First-principles data

Calculations on a dangling bond of Ge3≡Ge• type near the Ge(001)/GeO2 interface (0.9 Å into the Ge from interface 1, total charge 0, reaction: Ge• + HF → Ge-F + H) with LC-ωPBE (remark: one path at one site in one model; a route with other bond changes is lower; more than one step, with one saddle converged; not checked against measurements) yield a transition-state energy relative to the isolated neutral dangling bond and gas-phase HF of 1.49 eV.

Calculations on the gas-phase dissociative ionization e⁻ + CuF(vtms) → Cu(vtms)⁺ (rearranged) + F + 2 e⁻ (vtms: vinyltrimethylsilane) with B2GP-PLYP-D3(BJ)//ωB97X-D3(BJ) (remark: not checked against measurements) yield a thermochemical threshold Eth(0 K) of 11.25 eV.

With PBE0-D3(BJ)//ωB97X-D3(BJ), we obtain for the gas-phase dissociative electron attachment e⁻ + ZrF3(NMe2) → ZrF2(NMe2) + F⁻ (remark: not checked against measurements) a thermochemical threshold Eth(0 K) of 3.28 eV.

Calculations on the reaction O-H* + AlMe3 → O-AlMe2* + CH4 (AlMe3 = trimethylaluminium) at a full inhibitor layer of acetic acid (bound by AcOH + OH* → C2H3O2* + H2O; 3.4 per nm²) on amorphous SiO2 with 4.1 OH per nm² (1.45 nm² cell, gas at 10 Pa) with transition-state theory on r2SCAN+rVV10 (remark: not checked against measurements; one patch of a glass that a learned potential made; the slab has a lower form; with estimated vibrations) yield a base-10 logarithm of the product desorption rate constant in s⁻¹ at 250 °C of 12.3 and a log10 of the reaction probability per surface collision at 250 °C of -3.9.